With PET-MAD-S 1.6 (machine-learned potential), we obtain for a Ti atom occupying a Ca lattice site (next to 6 Ge) in CaInGe (#194) (1 in 12) a substitution energy E_sub of 3.0 eV.